Formula & Case & Functional & Remark & Result \\
\hline
an O vacancy near the interface of HfO2/SiO2 on Si(001) & 2.2 Å into the amorphous SiO2 from interface 4, the lower (001) face of Si against SiO2, at a site bonded to 2 Si, Fermi level at the VBM of Si, against O2 molecules & HSE06 & one site in one model; not checked against measurements & formation energy (charge +1) 5.55 eV; formation energy (charge 0) 5.13 eV \\
the reaction Ta(HBr)N* → TaN* + HBr* on N-terminated ε-TaN(10-11) & - & harmonic transition-state theory on rev-vdW-DF2 & this method missed its lab check on barriers; further bonds break past the saddle & log10 of the forward rate constant in s⁻¹ (200 °C) 4.2; log10 of the forward rate constant in s⁻¹ (300 °C) 5.6; log10 of the forward rate constant in s⁻¹ (400 °C) 6.7; log10 of the backward rate constant in s⁻¹ (300 °C, per site at unit coverages) 3.7 \\